Simulation summary

## Cs3FCl2 [P-3m1]
r2SCAN meta-GGA results
electron band mass: 0.42 m0

## TaNb₂Mo₅ [I4/mmm, no. 139], -1.5% biaxial strain parallel to (001)
HSE12+SOC results
calculated band-gap energy: 0.0 eV